Simulation summary

orthorhombic C8H10 [Pbca, orthorhombic], -1.5% biaxial strain parallel to (100) by r²SCAN+D3(BJ) -> theoretical band gap 5.92 eV
orthorhombic MgHgZn2Te4 [Amm2, orthorhombic] by HSE06 -> ΔEf -0.62 eV per atom
orthorhombic C2H3N5O2 [P212121, orthorhombic] by HSE06+D3(BJ) -> theoretical minimum direct band gap 4.972 eV
tetragonal TiNb2WCo2 [I4mm, tetragonal] by PBEsol -> density of electronic states g(E) within roughly 0.4 eV on either side of the Fermi level 1.094 states/eV per atom